Calculated properties

1. GePb2C2Sn in No. 119: LDA lowest optical phonon at the zone centre (negative if imaginary) 36.59 cm⁻¹
2. TiHfSe4 in No. 4: r2SCAN electron effective mass 0.74 m_e